Computed values

With PBE, we obtain for a Sr_K center in potassium lutetium sulfide KLuS2 (R-3m) (Sr doping level: 25%) a unit-cell parameter a of 3.971 Å, a c-axis lattice parameter of 21.35 Å, an average bond length at the dopant site (6 nearest neighbors) of 3.065 Å and a relative variation of the volume per atom of -3.489 %.

With r2SCAN+rVV10, we obtain for an I_Se center (next to 3 W) in TaWS2Se2 (P3m1) (1/8 substitution) a unit-cell parameter a of 3.325 Å, a c-axis lattice parameter of 12.61 Å, an average bond length at the dopant site (3 nearest neighbors) of 2.759 Å and a relative variation of the volume per atom of 0.027 %.

With PBEsol, we obtain for Ga substituting for Zn (site 1 of 2) in MgZn2S3 (R3m) (1 in 8) a unit-cell parameter a of 3.883 Å, a c-axis lattice parameter of 28.45 Å, an average bond length at the dopant site (4 nearest neighbors) of 2.444 Å and a relative variation of the volume per atom of 1.989 %.

Calculations on 2H-MoTe2 with r2SCAN+rVV10 yield a unit-cell parameter a of 3.546 Å, a c-axis lattice parameter of 14.21 Å, a crystal density of 7.537 g cm⁻³, an average nearest-neighbor distance ⟨dNN⟩ of 2.724 Å and a mean layer spacing of 7.103 Å. In the lab, it shows a = 3.52, c = 13.97 Å (hexagonal) and a density of 7.8 g/cm³ (2H (α)).

Calculations on a Sb_Pb center in lead hafnium titanium oxide Pb2HfTiO6 (P4mm) (1/8 substitution) with PBE yield a unit-cell parameter a of 5.694 Å, a c-axis lattice parameter of 4.342 Å, an average bond length at the dopant site (4 nearest neighbors) of 2.164 Å and a relative variation of the volume per atom of 0.290 %.

Calculations on Nb substituting for Ta in MgTa2O6 (P42/mnm) (1 in 8) with PBEsol yield a unit-cell parameter a of 4.728 Å, a c-axis lattice parameter of 9.177 Å, an average bond length at the dopant site (6 nearest neighbors) of 1.984 Å and a relative variation of the volume per atom of -0.068 %.

With PBEsol, we obtain for a Bi_Te center (site 1 of 3) in PtSeTe (Cm) (1/9 substitution) a unit-cell parameter a of 12.12 Å, a unit cell dimension b of 3.907 Å, a c-axis lattice parameter of 8.525 Å, an average bond length at the dopant site (3 nearest neighbors) of 2.751 Å and a relative variation of the volume per atom of 1.027 %.

Calculations on a P_O center (site 4 of 6) in cadmium zinc oxide CdZn5O6 (P3m1) (1/18 substitution) with PBE yield a unit-cell parameter a of 3.358 Å, a c-axis lattice parameter of 16.61 Å, an average bond length at the dopant site (4 nearest neighbors) of 2.294 Å and a relative variation of the volume per atom of 3.179 %.

With r2SCAN+D3(BJ), we obtain for a Sb_Se center in TiSnS3Se (P3m1) (1/4 substitution) a unit-cell parameter a of 3.568 Å, a c-axis lattice parameter of 12.20 Å, an average bond length at the dopant site (3 nearest neighbors) of 2.877 Å and a relative variation of the volume per atom of 1.680 %.

Calculations on the titanium bismuth scandium oxide TiBiSc2O6 (R3) with PBEsol yield a unit-cell parameter a of 5.454 Å, a c-axis lattice parameter of 14.33 Å, a crystal density of 5.975 g cm⁻³, an average nearest-neighbor distance ⟨dNN⟩ of 2.038 Å and an average distance from Sc to its 6 nearest neighbors of 2.131 Å.

With r2SCAN, we obtain for a Zn_Al center (10-fold site) in α-La3Al11 (Zn doping level: 4.55%) a unit-cell parameter a of 4.419 Å, a unit cell dimension b of 10.13 Å, a c-axis lattice parameter of 13.05 Å, an average bond length at the dopant site (10 nearest neighbors) of 2.925 Å and a relative variation of the volume per atom of -0.349 %.

Calculations on 8H-SiC with r2SCAN yield a unit-cell parameter a of 3.079 Å and a c-axis lattice parameter of 20.14 Å. As measured, it has a = 3.079, c = 20.147 Å (8H1 (ccch stacking)).

With PBEsol, we obtain for Mg3SSeTe (P3m1) a unit-cell parameter a of 4.237 Å and a c-axis lattice parameter of 10.45 Å.

With PBE, we obtain for cubic Na2S a unit-cell parameter a of 6.559 Å. As measured, it has a = 6.539 Å (antifluorite).

With PBEsol, we obtain for a vanadium substitutional on Si in β-Si3N4 (1/12 substitution) a unit-cell parameter a of 7.678 Å, a c-axis lattice parameter of 2.937 Å, an average bond length at the dopant site (4 nearest neighbors) of 1.845 Å and a relative variation of the volume per atom of 1.924 %.

With r2SCAN, we obtain for an In_Ag center in intermetallic AgCu2 (P-3m1) (1/9 substitution) a unit-cell parameter a of 2.739 Å, a c-axis lattice parameter of 6.362 Å, an average bond length at the dopant site (12 nearest neighbors) of 2.747 Å and a relative variation of the volume per atom of 1.122 %.